DFT results

FrRbMnF5 [No. 47]
functional: r2SCAN+rVV10
calculated widest gap near the Fermi level: 1.738 eV
calculated gap between filled and empty levels: 1.738 eV

SrLa2O4 [Cmcm]
functional: DFT-HSE06
calculated widest gap near the Fermi level: 4.069 eV
calculated gap between filled and empty levels: 4.069 eV